reaction ScBr* → Sc* + Br* on Al/Sc-terminated Al3Sc(111) precovered with 12.1 N per nm², 1.16 nm² cell | optB88-vdW//rev-vdW-DF2 (remark: this method puts whole depositions too far uphill; the surface itself rearranges; the layer rearranges into a higher form than its reference, and a lower one may exist; the layer rearranges into a lower form than its reference; an adsorbed state may be short-lived; the layer has a lower arrangement that the search missed; may include a further rebuilding of the surface) | ΔE of reaction with adsorbates at infinite separation 0.32 eV
the reaction HI* + Br* → HBr* + I* on Mo(110) precovered with 6.2 Br per nm², 1.12 nm² cell | r2SCAN+rVV10//rev-vdW-DF2 (remark: not checked against measurements) | ΔE of reaction with adsorbates at infinite separation 0.01 eV
the reaction CH3C(CH2)CH2* → tmm* + H* on Ru(10-11), tmm: trimethylenemethane | rev-vdW-DF2 (remark: not checked against measurements) | ΔE of reaction with adsorbates at infinite separation -0.40 eV
reaction tmm* → CH2C(CH)CH2* + H* on Mo/N-terminated β-Mo2N(001), tmm: trimethylenemethane | r2SCAN+rVV10//rev-vdW-DF2 (remark: not checked against measurements; the program warned about an electronic state) | ΔE of reaction with adsorbates at infinite separation 0.01 eV
surface reaction CHCCHCHC(ad) → CCHCHC(ad) + CH(ad) on Si-terminated TiSi₂(021) (C49 phase, axis order a < c < b) | RPBE//rev-vdW-DF2 (remark: not checked against measurements) | ΔE of reaction with adsorbates at infinite separation -0.13 eV
Co(C₂H₄)* → Co* + C₂H₄* on the Co(0001) surface | r2SCAN+rVV10//rev-vdW-DF2 (remark: this method puts whole depositions too far uphill) | ΔE of reaction with adsorbates at infinite separation 0.05 eV
splitting of adsorbed SiH₂OH into adsorbed SiHOH and one hydrogen adatom on the silicon-terminated (101̄1) plane of hexagonal MoSi₂ | optB88-vdW//rev-vdW-DF2 (remark: not checked against measurements; the surface itself rearranges) | ΔE of reaction with adsorbates at infinite separation -0.37 eV
amorphous SiO₂ with 4.1 × 10¹⁴ Si-CH₃ groups/cm², etch step (*O)2Si(CH3)2 + H2O(g) → (*O)Si(CH3)2(OH) + *OH (H2O breaking the Si-O back bond), at the Si that starts bonded to O at 1.64, O at 1.65, C at 1.84 and C at 1.85 Å, whose 1.64 Å bond breaks, 1.45 nm² cell | RPBE//r2SCAN+rVV10 (remark: not checked against measurements; may include the release of crowding strain; one patch of a glass that a learned potential made; one site of one small amorphous model) | ΔE (separated reactants → product) -0.38 eV
GaN(0001), with three F for every four top Ga atoms, etch step *GaF2 + HCl(g) → *GaF2-Cl + H (on 1 N) (HCl splitting its H-Cl bond), 1.05 nm² cell | HSE06-D3(BJ)//r2SCAN+rVV10 (remark: not checked against measurements; other bonds change too; the polar slab has an unscreened field) | ΔE_rxn (separated reactants → product) -0.73 eV
Si(001)-(2×1) with no spectator adsorbates around the reaction site, reaction H* + H* → H2(g) (recombinative desorption) at neighbouring atoms of two dimers in one row (Si-H and C-H), 2.36 nm² cell | r2SCAN+rVV10 (remark: not checked against measurements; a state with two lone dangling bonds may have a lower, spin-polarized form) | ΔE_rxn (separated products) 2.01 eV | ΔE_r to the adsorbed product state, prior to desorption 1.96 eV | energy required to desorb the gaseous product 0.04 eV
(100) silicon with a 2×1 dimer reconstruction and every dimer atom singly H-terminated, etch step F2(g) → F (on a further Si) + F (on a further Si), with the surface's Si-Si parted (the first reaction of F2 near the C-Si dimer bond of (*Si)2(*SiH)CH; C in place of the reacting Si atom), 1.18 nm² cell | r2SCAN+rVV10 (remark: not checked against measurements) | ΔE (separated reactants → product) -7.82 eV
H atom transfer from adsorbed CH₂C(CH)CH₂ to the Al-terminated θ-CuAl₂(001) surface, leaving CH₂C(C)CH₂* | rev-vdW-DF2 (remark: not checked against measurements; the surface itself rearranges) | ΔE of reaction with adsorbates at infinite separation 0.48 eV
the reaction AlCpI2* → AlCpI* + I* on Al/Rh-terminated RhAl(110) | r2SCAN+rVV10//rev-vdW-DF2 (remark: this method puts whole depositions too far uphill) | ΔE of reaction with adsorbates at infinite separation -0.56 eV
reaction BC* → B* + C* on Al/Ir-terminated IrAl(110) | optB88-vdW//rev-vdW-DF2 (remark: not checked against measurements) | ΔE of reaction with adsorbates at infinite separation 0.29 eV
clean (110) surface of tungsten, reaction W(CO)6 → W(CO)5* + CO*, 1.13 nm² cell | RPBE//r2SCAN+rVV10 (remark: not checked against measurements; other bonds change too) | annealed-surface reaction energy, separated reactants to adsorbed products -2.67 eV
bond-breaking step CO₂* → CO* + O* on oxygen-precovered rhodium (211), 15.0 O nm⁻², 1.07 nm² cell | RPBE//rev-vdW-DF2 (remark: not checked against measurements; the surface itself rearranges; an adsorbed state may be short-lived; the search may have missed a lower arrangement of the layer) | ΔE of reaction with adsorbates at infinite separation 2.58 eV
*CH₂N → *HCN + *H on Mo₃Si(110) (Si-terminated) | RPBE//rev-vdW-DF2 (remark: not checked against measurements) | ΔE of reaction with adsorbates at infinite separation 0.82 eV
the reaction CH2CNCH* + O* → CHCNCH* + OH* on Ir(111) | optB88-vdW//rev-vdW-DF2 (remark: not checked against measurements) | ΔE of reaction with adsorbates at infinite separation 0.08 eV
elementary step SiCl₃OCH(CH₂N(CH₃)₂)(CH₃)* → SiCl₃* + dmap* over Si-terminated NiSi₂(111), dmap: 1-dimethylamino-2-propoxide | RPBE//rev-vdW-DF2 (remark: not checked against measurements) | ΔE of reaction with adsorbates at infinite separation -0.39 eV
amorphous HfO₂ surface with an OH density of 6.7 nm⁻², reaction O-H* + PH2(tBu) → O-PH(tBu)* + H2 (PH2(tBu) = (tert-butyl)phosphine), 1.19 nm² cell | r2SCAN+rVV10 (remark: not checked against measurements; one patch of a glass that a learned potential made; other bonds change too; the gaseous product is hardly bound there) | energy of the adsorbed products relative to the separated reactants 0.64 eV
Cu(100), with half a layer of Cl in fourfold hollows (c(2×2)), reaction SiMe3(NMe2) → C5H14NSi* + H* (by C-H scission, with the H going to the surface's Cl; SiMe3(NMe2) = (dimethylamino)trimethylsilane), 1.01 nm² cell | optB88-vdW//r2SCAN+rVV10 (remark: not checked against measurements) | annealed-surface reaction energy, separated reactants to adsorbed products 0.36 eV
Si(001)-(2×1) with no spectator adsorbates around the reaction site, reaction H* + Cl* → HCl(g) (recombinative desorption) at the two atoms of one dimer (Si-H and Ge-Cl), 2.36 nm² cell | RPBE//r2SCAN+rVV10 (remark: not checked against measurements) | ΔE_rxn (separated products) 1.68 eV
amorphous Si2N2O with 1.7 NH2, 3.4 OH and 3.4 NH per nm², reaction O-H* + PH3 → O-PH2* + H2, 1.18 nm² cell | rev-vdW-DF2//r2SCAN+rVV10 (remark: not checked against measurements; its edge-sharing tetrahedra may be unusually reactive; one patch of a glass that a learned potential made; the gaseous product is hardly bound there; the slab has a lower form) | energy of the adsorbed products relative to the separated reactants 0.26 eV
dissociation step cyclo[CH(SiCl₂)CHCHCHCH]_ads → Cp_ads + SiCl₂_ads on a δ-Ni₂Si(100) slab terminated by Ni (bulk cell axes b < a < c) | rev-vdW-DF2 (remark: not checked against measurements) | ΔE of reaction with adsorbates at infinite separation 0.27 eV